- orthorhombic Ta3Mo5 in Fmmm: GGA-PBEsol bulk modulus B0 255 GPa
- rhombohedral Sc2CF2 in R-3m: rVV10 theoretical VBM–CBM gap 0.96 eV
- rhombohedral SnPb3Se3Te in R3m: HSE V/N 33.7 Å³ per atom
- monoclinic Cu2ZnGeTe3S in Cm, +3.6% uniaxial strain along [010], other dimensions held: GGA-PBEsol strain energy Es 9.838 meV per atom, σ (uniaxial, tension positive) 3.518 GPa
- wurtzite magnesium selenide in P6_3mc, +1.2% biaxial strain in the (10-10) plane: evGW0@PBEsol theoretical VBM–CBM gap 4.21 eV; vs measured: unstrained MgSe (zinc blende, F-43m): band gap 4.05 eV (300 K)
- monoclinic Au2Ga2Te3Se in C2: HSE theoretical VBM–CBM gap 0.25 eV
- tetragonal GaAlN2 in P4/nmm: r²SCAN theoretical VBM–CBM gap 2.65 eV
- trigonal TiP2O6F2 in P-3m1: optB88-vdW (remark: doubtful) electron band mass 1.40 mₑ
- CsLiSO4 in F-43m: HSE06+BSE lowest direct exciton binding energy 1.266 eV, RI at 589 nm (incl. excitons) 1.599
- orthorhombic GaAlAsSb in Pmc2_1: PET-OMAD-S (machine-learned potential) V/N 25.7 Å³ per atom
- Ga2GeS in I-42d: r²SCAN theoretical VBM–CBM gap 1.18 eV
- trigonal W4V2CN5 in P3m1, on the lattice of Nb4V2CN5: r²SCAN intrinsic resistivity at 300 K 36.2 micro-ohm cm